Simulation summary

Q: What does r2SCAN give for orthorhombic AgInHfS4 (Imma)?
A: The electron band mass is 0.41 mₑ.

Task: estimate the r2SCAN result for monoclinic AgAsSeS (Pm).
Answer: minimum As–S interatomic distance 2.19 angstrom, minimum As–Se interatomic distance 2.53 angstrom and minimum Ag–Se interatomic distance 2.67 angstrom

Q: What does r2SCAN give for Y3Rh4As4 (Immm)?
A: The average atomic basin volume of yttrium from Bader analysis is 14.5 Å³, the average atomic basin volume of rhodium from Bader analysis is 18.1 Å³ and the average atomic basin volume of arsenic from Bader analysis is 20.2 Å³.

Task: estimate the r2SCAN result for orthorhombic NiPt3 (Pmmm).
Answer: absorption cross section per unit volume of a small sphere in water from 400 to 700 nm 13 μm²/μm³ and absorption cross section per unit volume of a small sphere in water from 700 to 1350 nm 2.7 μm²/μm³